First-principles data

Formula & Symmetry & Case & Theory & Remark & Result \\
\hline
Ba2 S3 Se1 V1 & P2$_{1}$ & - & DFT-PBEsol & - & heat of formation -1.58 eV/atom \\
Mo1 Nb1 W4(11$\bar{2}$0) & P3m1 & film thickness 9.0 Å & DFT-r2SCAN & - & surface energy γ 3.26 J/m² \\
Pt2NiCu9 & P-3m1 & (0001) surface, 18.8 Å film & DFT-HSE06 & - & density of states within about 0.2 eV of the Fermi energy 0.228 states/eV per atom \\
Sc2Zn2Sn & P4/mbm & - & DFT (LDA) & doubtful: it includes the strain energy of another functional's geometry & heat of formation -0.48 eV/atom \\
dolomite-type CaCoC$_{2}$O$_{6}$ & - & S-on-O substitution (S$_{O}$), 1 in every 24 substituted & r2SCAN+rVV10 & - & calculated largest energy gap near the Fermi level 1.526 eV; calculated electronic gap between occupied and empty levels 1.526 eV \\
Ag1 Ca2 O8 Rh3 & R3m & neutral missing Ca atom (v$_{Ca}$) (6-fold site), 56 atoms/cell & TM & doubtful: the moment doesn't fit the electron count, so bands are partly filled on this k-mesh & calculated electronic gap between occupied and empty levels 0.000 eV \\
Mg2 O6 W1 Zn1 & R3 & Au-on-Mg substitution (Au$_{Mg}$) (site 2 of 2), 1 in every 8 substituted & DFT-r2SCAN & - & net spin magnetic moment per cell 1 μB; maximum site-projected spin moment 0.505 μB \\
Ca2 Ga1 Mg3 & R$\bar{3}$m & neutral missing Mg atom (v$_{Mg}$), 24-atom cell, μ$_{i}$ = μ$_{i}$(pure element) & DFT (LDA) & doubtful: it includes the strain energy of another functional's geometry & formation energy E$_{f}$ 1.09 eV \\
AISe (AgInSe$_{2}$) & R$\bar{3}$m & Si-on-Ag substitution (Si$_{Ag}$), 1 in every 7 substituted & N12 & - & density of states within about 0.4 eV of the Fermi energy 0.176 states/eV per atom \\
Al1 Te2 Y6(10$\bar{1}$0) & P$\bar{6}$2m & film thickness 7.1 Å & DFT-r2SCAN & - & work function Φ 3.03 eV \\
Sc8C2O & C2/m & - & DFT (LDA) & - & density of states within about 0.4 eV of the Fermi energy 1.084 states/eV per atom \\
Al1 Cu2 Se2 Te1 & Cm & N-on-Te substitution (N$_{Te}$), 1 in every 6 substituted & DFT-HSE06 & doubtful: it includes the strain energy of another functional's geometry & substitution energy E$_{sub}$ 1.91 eV \\
Hf4Ti4Ni3Pd & Pm & - & DFT-r2SCAN & - & average distance from Ni to its 9 nearest neighbors 2.707 Å; average distance from Pd to its 9 nearest neighbors 2.771 Å \\
Cu13 Ni2 & P$\bar{1}$ & - & SOGGA & doubtful: it includes the strain energy of another functional's geometry & heat of formation 0.00 eV/atom \\
YPt6B2 & P-31m & - & DFT-HSE06 & - & density of states within about 0.4 eV of the Fermi energy 0.255 states/eV per atom \\
Fr1 H3 K2(11$\bar{2}$0) & P$\bar{3}$m1 & film thickness 8.3 Å & DFT-r2SCAN & - & ionization potential 3.40 eV \\